Crystal	Space group	Method	Bulk modulus [GPa]
hexagonal Ag1 K1 Te1	#194	r2SCAN+rVV10	29
monoclinic Al2 Ca3 Li2 Mg2 N6	#14	r2SCAN+rVV10	118
Zr9GeTe15	P3m1	r²SCAN	27
tetragonal Cs3 Li3 Rb1 Te3	#129	r2SCAN+rVV10	11
cubic Co4 La1 P12	#204	r²SCAN	153
BaCu	P63/mmc	r²SCAN	18
monoclinic Ag24 Pd11 Te1	#8	r²SCAN	119
Pt2Nb4N3	R-3m	r²SCAN	275
cubic ordered NiGa₀.₇₅Al₀.₂₅	#229	r²SCAN	178
monoclinic La2 O9 Ti3	#12	r²SCAN	201
monoclinic C5 Sc4 Ta2	#8	r²SCAN	166
GaTi3O8	C2/m	r2SCAN+U	212
trigonal P3 S6 Tm6 Y1	#162	r²SCAN	65
tetragonal Ag1 Ir1 Pr2	#123	r²SCAN	78
BaPtO3	Pm-3m	r²SCAN	163
cubic Bi1 K1 S1 Te1	#216	r2SCAN+rVV10	37